* C1 Sc2 [P-3m1, #164], -0.5% (0001) biaxial strain: PET-OMat-S (machine-learned potential) strain energy 0.660 meV/atom, average in-plane stress (tensile positive) -1.161 GPa
* Ba2 S6 Sn1 Ti1 [Fm-3m, #225]: HSE06 longitudinal sound velocity v_l (polycrystalline) 5.312 km/s, polycrystalline shear wave velocity 2.938 km/s, Θ_D (elastic) 339.9 K
* Pd7PtB4 [Cm]: MACE-MPA-0 (machine-learned potential) Voigt–Reuss–Hill shear modulus 49.23 GPa, VRH Young's modulus 135.9 GPa, highest phonon frequency at q = 0 for the cell used in the calculation 612.1 cm-1, mixing enthalpy with respect to Pnnm Pd2B and Pnnm Pt2B -12.99 meV/atom, Poisson's ratio (Hill) 0.380, longitudinal sound velocity v_l (polycrystalline) 4.962 km/s
* Cu3 S1 [Cmcm, #63]: r2SCAN (remark: doubtful: it relaxed to a cell whose proportions differ from the given one's by over 8%) average volume per atom 13.5 Å³ per atom